Computed values

- net reaction WCl6(g) + 3H2(g) = W(s) + 6HCl(g): RPBE//rev-vdW-DF2 (remark: this method missed its lab check, putting depositions too far uphill) E_elec(products) − E_elec(reactants) 0.75 eV, reaction free energy at 200 °C with each gas at 1 bar -0.82 eV, reaction free energy at 300 °C with each gas at 1 bar -1.15 eV, reaction free energy at 400 °C with each gas at 1 bar -1.47 eV